DFT results

Ga-doped Si3Ge (P-4m2, 1.5×10²¹ cm⁻³, 12.5% of Ge sites substituted), ordered alloy, periodic array of neutral dopants, at the undoped r2SCAN lattice, no spin-orbit coupling by HSE06 on r²SCAN geometries (remark: not checked against measurements) → E_V − E_F 0.413 eV, CBM position above E_F 1.228 eV
Si DB (back bonds: 2 Ge, 1 O) near the HfO2/SiO2/Si0.75Ge0.25(001) interface (Si0.75Ge0.25 pseudomorphic to Si), 0.4 Å into the Si0.75Ge0.25 from interface 4, the lower (001) face of Si0.75Ge0.25 against SiO2, total charge 0, reaction: Si-H → bare Si + H on a nearby anion by RPBE (remark: one path at one site in one model; the end is hardly a minimum; the products have a lower arrangement; no saddle lies above both ends; the same calculation in HSE06 missed its lab check) → reverse activation energy 0.00 eV
gas-phase dissociative ionization e⁻ + Se(iPr)Cl → SeCl⁺ + iPr + 2 e⁻ by CCSD(T)//ωB97X-D3(BJ) (remark: not checked against measurements) → 0 K thermochemical limit for the reaction 11.93 eV
the reaction Ru(EtCp)* → Ru(cyclo[C(CHCH3)CHCHCHCH])* + H* on Ru(0001) by rev-vdW-DF2 (remark: this method missed its lab check) → activation energy (E_a) relative to the adsorbed reactant state 0.72 eV
pair of Mo(110) electrodes separated by amorphous Al2O3, Mo atom (bonded to 2 O at 2.11 to 2.19 Å and 7 Mo at 2.68 to 3.18 Å; in the electrode's outer plane) in a stack by PBEsol ΔSCF on r²SCAN geometries (remark: atoms' shifts narrowly missed their lab check; one small model of the interface; the stack has a lower, rebuilt form) → Mo 3d5/2 binding energy relative to the Fermi level, calibrated to one measured line 228.29 eV, Mo 3d chemical shift from the mean binding energy in the electrode interior 0.16 eV, initial-state Mo 3d CLS (vs. electrode interior average) 0.31 eV, Mo 3d final-state shift (screening part only) relative to the electrode-interior mean -0.15 eV
F on O's site in amorphous Ga-Zn oxide (Ga:Zn = 1:1), at an O site originally bonded to Ga at 1.84 Å, Ga at 1.86 Å, Zn at 1.94 Å by HSE06 (relaxed in HSE06) (remark: a learned potential made the glass; not checked against measurements; one site in one model) → energy of the oxygen vacancy filling reaction with half a molecule of F2 (defect charge 0 unfilled and +1 filled, Fermi level at the conduction band minimum, negative if favoured) -3.35 eV, energy of the oxygen vacancy filling reaction with half a molecule of F2 (defect charge +2 unfilled and +1 filled, Fermi level at the conduction band minimum, negative if favoured) -4.53 eV
the fcc Ir(111) / Si-terminated fluorite NiSi2(111) junction, listed from the bottom up, matched at 13:7 surface cells, strained by up to 1.4%, each crystal's close-packed rows turned from the last one's by 5° by PBEsol + Landauer transport (remark: the same calculation in r2SCAN missed its lab check on sharp joins of pure metals; an idealized interface) → specific resistance 2.09 fΩ m², average reflection probability R for electrons incident from the lower Ir side 82.8 %, average reflection probability of electrons arriving from the overlying NiSi2 51.1 %, areal Landauer conductance 0.3199 ×10¹⁵ S/m²
2H-WSe2 (P63/mmc), O on Se's site next to a vacancy of W, 2H polytype, at the measured lattice, charge -2 by r²SCAN (remark: such values missed their lab check, which had only other elements; the ground state's spin is unsure) → initial-state W 4f core-level binding-energy shift relative to the perfect crystal, averaged over 2 atoms 2.4 Å from the defect center -0.09 eV, Se 3d XPS binding energy shift from the pristine host (initial-state approximation, one atom 2.6 Å away from the defect center) -1.50 eV, initial-state Se 3d core-level binding-energy shift relative to the perfect crystal, averaged over 2 atoms 2.8 Å from the defect center -1.50 eV, Se 3d XPS binding energy shift from the pristine host (initial-state approximation, one atom 3.3 Å away from the defect center) -1.34 eV, initial-state ΔBE(Se 3d) w.r.t. perfect crystal (one atom at r = 3.4 Å from defect center, 3rd highest value of 3 site types at this r) -1.44 eV, initial-state Se 3d core-level binding energy shift relative to the pristine crystal for an atom 3.4 Å from the defect center (2nd highest value among 3 inequivalent site types at that distance) -0.68 eV
amorphous HfO2 with F (rearranged, 5.0 O replaced per nm², 2 F added per O removed), 1.20 nm² cell by rev-vdW-DF2//r²SCAN+rVV10 (remark: a rebuilt layer, which a real surface needn't reach; one patch of a glass that a learned potential made) → ΔE_vac vs. the unmodified surface (referenced to the potential deep in the slab) 0.69 eV
gaseous SiMe(OH), name: hydroxo(methyl)silicon by r²SCAN-D4//ωB97X-D3(BJ) (remark: not checked against measurements) → vertical ionization energy 8.29 eV, adiabatic ionization energy 7.91 eV
gas-phase dissociative electron attachment e⁻ + YCl3(NHMe2) → YCl3⁻ + HNMe2 by ωB97M-V//ωB97X-D3(BJ) (remark: not checked against measurements) → 0 K thermochemical limit for the reaction 0.23 eV
zinc-blende SiGe, V_Si, an ordered alloy, charge +1, spin 1/2, about C3v symmetry, nucleus: Si with 4 Ge at 2.40 to 2.41 Å, 6.11 Å from the atom with the most spin, mean of 3 alike by PBEsol on HSE06 geometries (remark: sensitive to the k-mesh; the isotropic part lacks core polarization) → ²⁹Si isotropic hyperfine coupling constant -11.9 MHz, anisotropic ²⁹Si hyperfine constant b (A∥ = a + 2b) -2.05 MHz
4H-silicon carbide, Ti_i, 4H polytype, charge +1, spin 3/2, about C3v symmetry, nucleus: Si with 4 C at 1.88 to 1.89 Å, 3.68 Å from the atom with the most spin, mean of 3 alike by DD-PBE0 on HSE06 geometries (remark: the isotropic part lacks core polarization) → ²⁹Si isotropic hyperfine coupling constant -4.24 MHz, anisotropic ²⁹Si hyperfine constant b (A∥ = a + 2b) -0.42 MHz
electron-impact dissociative attachment of CoH(CO)4 gas forming Co(CO)4 and H⁻ by PBE0-D3(BJ)//ωB97X-D3(BJ) (remark: not checked against measurements; the double hybrid and the other functionals disagree) → 0 K thermochemical limit for the reaction 1.85 eV
InGaZnO4 in a low-density amorphous state at 4.75 g/cm³, In atom (neighbours O at 2.07, 2.14, 2.17 and 2.17 Å; nearest metal In at 3.02 Å; 2.03 Å from the defect) with the most spin in its sphere at an O vacancy (charge +1; the missing O was bonded to 3 In; nearest metals In at 2.0 Å, In at 2.2 Å, In at 2.3 Å, Ga at 3.3 Å and Ga at 3.7 Å) by r²SCAN (remark: a learned potential made the glass; this form is never the stable one in HSE06) → s-projected atomic spin population (PAW sphere) 0.086 electrons, p-electron spin moment of the atom within its PAW sphere 0.049 electrons, d-projected spin population within the atomic PAW sphere 0.012 electrons
dissociation of adsorbed C2H6 into C2H5* and H* on Si-terminated t-MoSi2(112) (tetragonal) by harmonic transition-state theory on optB88-vdW//rev-vdW-DF2 (remark: the same calculation in rev-vdW-DF2 missed its lab check on barriers) → log10(k_f/s⁻¹) at 200 °C -2.7, log10(k_f/s⁻¹) at 300 °C -0.3, log10(k_f/s⁻¹) at 400 °C 1.4, log10 of the site-normalized backward rate constant in s⁻¹ at unit coverages, 300 °C -5.9, log10 of the reaction probability per incident gas molecule at 300 °C -11.8
substrate-free Hf0.5Zr0.5O2 film 5 cation layers thick, cut parallel to the (211) plane of the antipolar Pbca crystal, indexed on a 10.0 × 5.2 × 5.1 Å cell, Hf and Zr in alternate planes, with 4 H2O taken up on each face per 90 Å² cell by PBEsol on r²SCAN+rVV10 geometries (remark: the same calculation in r2SCAN+rVV10 missed its lab check) → surface energy per unit area (mean of both faces, relative to the crystal and free H2O at 0 K) 0.29 J m-2, E_ads per H2O on the clean slab (negative if exothermic) -1.343 eV
the gas-phase reaction Al(N(CH3)2)2Br → AlH(N(CH3)2)Br + CH3NCH2 by ωB97M-V//PBE0-D3(BJ) (remark: this method missed its lab check on main-group barriers) → activation enthalpy of an individual reaction step at 298 K 175.8 kJ mol⁻¹
bare C54-TiSi2(001) slab, reaction Hf(NMe2)4 → C8H23HfN4* + H* (by C-H scission; Hf(NMe2)4 = tetrakis(dimethylamido)hafnium) at a full inhibitor layer of acetylacetone (enol) (bound by Hacac → C5H7O2* + H*; 2.6 per nm²), 1.57 nm² cell by rev-vdW-DF2//r²SCAN+rVV10 (remark: not checked against measurements; the slab has a lower form) → apparent activation energy relative to the separated reactants 1.20 eV, transition-state energy relative to the adsorbed state 1.70 eV, TS energy on the inhibited surface relative to that on the uninhibited surface, each at its best site 3.45 eV
CsCl-type LuRh, r2SCAN structure by HSE06 → Fermi velocity averaged over the Fermi surface 9.38 ×10⁵ m/s
polar orthorhombic (Pca21) Hf0.5Zr0.5O2 with Al on 3.12% of the cation sites, Ga on 3.12% of the cation sites and compensating vacancies on 1.56% of the O sites, stress-free, one quasi-random Hf15Zr15AlGaO63 cell by r²SCAN (remark: not checked against measurements) → direction-averaged optical permittivity 4.79
α-aluminium oxide, C_O, charge +3, spin 1/2, about C1 symmetry, nucleus: O with 4 Al at 1.84 to 1.97 Å, 2.61 Å from the atom with the most spin by DD-PBE0 on HSE06 geometries → ¹⁷O A_iso -11.0 MHz, ¹⁷O anisotropic hfi parameter (A∥ − a)/2 -5.08 MHz, ¹⁷O quadrupole coupling constant 2.24 MHz, integrated spin magnetization in the atom's Voronoi volume 0.028 electrons
a Si vacancy near the interface of SiO2 on 4H-SiC(11-20), 5.3 Å into the 4H-SiC from interface 2, at a site bonded to 4 C by HSE06 (remark: one site in one model; the defect moves or rebonds away from this site; this method missed its lab check) → isotropic C-13 hyperfine parameter of the atom with the largest spin population, charge 0 62.1 MHz
CH2-bridged OSG (SiCOH) with CH2 at 25% of the bridging sites (modeled as Si32C16O48H32), one CH4 molecule, at one cell's lowest site, centred 3.17 Å from the nearest atom of the undisturbed glass, closest contact H to H 2.69 Å by r²SCAN on r²SCAN+rVV10 geometries (remark: not checked against measurements; the glass is a bond-switching model) → gas insertion energy E_ins (w.r.t. the free gas, negative for binding) -0.11 eV